PBEsol gives rhombohedral Sn2Zn2LaMg2(11-20) (space group R-3m) (7.0 Å film) a surface energy of 0.73 J/m2.
r2SCAN+SOC gives a neutral Ta-on-Ti antisite in TiTaB3 (space group Cmcm) (50-atom cell, from the pure elements) (remark: doubtful: it includes the strain energy of another functional's geometry) a formation energy of 0.83 eV.
LDA predicts that BaIr2Sn2 (space group Cmme) has a density of states within about 0.4 eV of the Fermi level of 0.618 states/eV per atom.
HSE06 predicts that Hf substituting for Sc in Sc2CdSe4 (space group I41/amd) (1 in 8) (remark: doubtful: a missing or small moment may come from starting with too little spin, or none) has a calculated gap between filled and empty levels of 0.000 eV.
r2SCAN predicts that Nb substituting for Mo (next to 1 Mo and 7 Ta) in Ta4Mo3 (space group R3m) (1 in 12) has a lattice constant a of 4.586 Å, a lattice constant c of 19.53 Å, a mean distance from the doped site to its 8 nearest neighbours of 2.818 Å and a change in volume per atom of 0.580 %.
PBEsol gives trigonal Rh2Sc3(0001) (space group P-3m1) (5.5 Å film) a calculated band gap of 0.00 eV.
LDA predicts that tetragonal Rh2HfY2 (space group P4/mbm) (remark: doubtful: it includes the strain energy of another functional's geometry) has a formation energy of -0.65 eV/atom.
r2SCAN gives tetragonal Bi2SnCd(110) (space group I-42d) (9.5 Å film) a mean distance to the nearest neighbour of 2.889 Å, a distance between the film's outermost nuclei of 8.128 Å and a shortest distance between two atoms of 2.837 Å.
SOGGA predicts that orthorhombic Ni2PtCoSiGe (space group Imm2) has a density of states within about 0.4 eV of the Fermi level of 0.754 states/eV per atom.
r2SCAN gives the (11-20) surface of CsTlZn2Sb2 (space group P-3m1) (4.5 Å film) an ionization energy of 4.03 eV.
HISS predicts that half-Heusler PdMgSb(110) (6.6 Å film) has a calculated band gap of 0.00 eV.
LDA predicts that a 2D sheet of monoclinic GaCl (space group C2/m) (4 layers) has a hole mass (harmonic mean over directions) of 0.091 m_e.
PET-MAD-S 1.6 (machine-learned potential) predicts that Hg2PoTe (space group P4/mmm) has a bulk modulus of 50 GPa.
HSE06@PBE predicts that cubic MgBa2SO6(110) (space group Fm-3m) (5.5 Å film) has an ionization energy of 5.92 eV.
r2SCAN predicts that orthorhombic ordered Ta0.8Nb0.2W (space group Cmmm) (remark: doubtful) has an energy of mixing from Ta2W3 and Ta2Nb3 in the I4/mmm structure of 9.395 meV/atom.
PBEsol predicts that Ta4CoNi (space group Cmme) has a density of states within about 0.4 eV of the Fermi level of 0.911 states/eV per atom.